{"compound": "monoclinic LaY₂Ga₃N₆", "space_group": "C2, No. 5", "method": "HSE06", "mean distance from La to its 4 nearest neighbours [Å]": 2.504, "mean distance from Y to its 4 nearest neighbours [Å]": 2.328}
{"compound": "LaCuSTe", "space_group": "P21/c", "method": "HSE06", "mean distance from La to its 4 nearest neighbours [Å]": 2.934}
{"compound": "monoclinic LaY₃Te₄O₄", "space_group": "C2, No. 5", "method": "r²SCAN", "mean distance from La to its 4 nearest neighbours [Å]": 2.470, "mean distance from Y to its 4 nearest neighbours [Å]": 2.356}
{"compound": "monoclinic LaBi₂Sn₃O₆Br₃", "space_group": "Cm, No. 8", "method": "HSE06", "mean distance from La to its 4 nearest neighbours [Å]": 2.419, "mean distance from Bi to its 4 nearest neighbours [Å]": 2.250}